Calculated properties

At the HSE06 level, RbAlSi (space group P-6m2) (remark: without LO-TO splitting) shows a highest phonon wavenumber at q = 0 (without LO–TO splitting) of 444 cm^-1. At the PBEsol level, Rb2KTeH (space group P4/mmm) shows a directional harmonic mean hole mass ⟨1/m_h*⟩⁻¹ of 0.717 m₀, a G_VRH of 11.21 GPa, an isotropic Young's modulus in the Voigt–Reuss–Hill (VRH) scheme of 27.05 GPa, a C11 of 34.66 GPa and a C12 of 3.52 GPa. According to HSE06, NbRu2Mo3 (space group Amm2) has a calculated band gap of 0.0 eV. According to r²SCAN, Sr2SnF8 (space group C2/m) has a calculated band gap of 5.5 eV.